[ωB97X-D3(BJ)] gas-phase abstraction MoH2(EtCp)2 + CH3 → MoH(EtCp)2 + CH4: Hirshfeld partial charge on the Mo atom of the first product = 0.36 e, new C–H bond length in the second product = 1.10 Å, Mayer bond order of the second product's new carbon–hydrogen bond = 1.00, partial atomic charge of carbon in the second product (Hirshfeld method) = -0.17 e